DFT results

Formula; Space group; Method; Remark; Formation energy per atom [eV per atom]; measured
MgHgSi2P4; I-4, No. 82; DFT-LDA; -; -0.32; -
MgPdGa; P-62m, No. 189; DFT (PBEsol); -; -0.58; -
Ta6Al7; R-3m; r2SCAN meta-GGA; -; -0.31; -
Sc10Sb3As5Se2; Pm, No. 6; DFT (PBEsol); -; -1.34; -
Ti6Ga2As; P-62m, No. 189; MACE-MPA-0 (machine-learned potential); -; -0.53; -
wurtzite ZnSe; P63mc; DFT-LDA; doubtful: it includes the strain energy of another functional's geometry; -0.57; ZnSe (stilleite, F-43m): formation enthalpy = -163 kJ/mol
Ta4GeSi; P4/mcc; r2SCAN meta-GGA; -; -0.47; -
Rh4Ni5; I4/mmm, No. 139; SevenNet-0 (machine-learned potential); -; 0.06; -